At the TASK level, a silicon vacancy (V_Si) near the interface of SiO2 with (001)-oriented Si0.5Ge0.5 coherently strained to silicon (a-SiO2 side, 0.6 Å from interface 1, local coordination 1 Ge + 2 O + 1 Si) (remark: one site in one model; one charge is only metastable; its rebonding leaves an atom further out short of a bond; not converged with the cell's size; the same calculation in HSE06 missed its lab check) shows a thermodynamic charge transition level ε(0/-1) referenced to the Si0.5Ge0.5 valence band maximum of -0.18 eV.